First-principles data

tantalum aluminum carbide (Ta2AlC) (space group P63/mmc, No. 194), Pd at the C position by r2SCAN meta-GGA => local magnetic moment on Pd 0 μ_B, relaxation volume 22.4 Å3, closest Pd-Ta contact 2.31 Å